r2SCAN gives pseudowollastonite-type BaGeO3 an elongation of the equilibrium shape of 1.44, a flatness of the equilibrium shape of 1.08, a share of the equilibrium shape on its main form of face of 25 %, a mean surface energy of the equilibrium shape of 0.62 J/m², a formation energy of a 5 nm particle of -2.406 eV per atom and a sphericity of the equilibrium shape of 0.90.
r2SCAN gives La4Ga2O [I4/mmm, No. 139] a shear modulus of 25 GPa and a Young's modulus of 66 GPa.
r2SCAN+U gives NaLa2FeO6 [P2_1/c, No. 14] a volume of 12.5 Å³ per atom.
r2SCAN predicts that the (021) surface of Zr4CAs [Cmc21] has a surface energy of 1.57 J/m².
r2SCAN gives Li29Zn2O(CN2)15(NH2) [Cm, No. 8] a formation energy of -0.72 eV per atom.
HSE06 gives Li3IrPd4Cd4In4 [P4/mmm, No. 123] a theoretical band gap of 0.00 eV.
r2SCAN gives trirutile-type MnSb2O6 a formation energy of -1.68 eV per atom.
r2SCAN gives TiNb2B4 [Immm, No. 71] a bulk modulus of 269 GPa.
r2SCAN gives Ca11MoC24 [Pm, No. 6] a volume of 15.4 Å³ per atom.
r2SCAN gives TlPaHf23Si7O64 [P1] a volume of 10.8 Å³ per atom.
r2SCAN gives Ba2NiO4 [I4/mmm, No. 139] an elongation of the equilibrium shape of 1, a flatness of the equilibrium shape of 1.88, a share of the equilibrium shape on its main form of face of 50 %, a mean surface energy of the equilibrium shape of 0.52 J/m² and a formation energy of a 5 nm particle of -2.016 eV per atom.
r2SCAN+rVV10 predicts that Li3Mg3SbAs2 [Imm2] has a bulk modulus of 47 GPa.
r2SCAN+rVV10 predicts that Sr2HfSe4 [Pbca, No. 61] has a magnetic moment of 0.00 μB per atom.
r2SCAN predicts that Cs4NiPtAs4 [Pnnm, No. 58] has a magnetic moment of 0.00 μB per atom.
r2SCAN predicts that TaNb2AuC2S [P3m1, No. 156] has a density of 10.27 g/cm³, an energy above competing phases of 87 meV/atom, a cohesive energy of 6.73 eV/atom and a states at Fermi level of 0.43 per eV per atom.
HSE06 predicts that SmInS2 [R-3m, No. 166] (remark: 4f moments left out) has a magnetic moment of 0.00 μB per atom.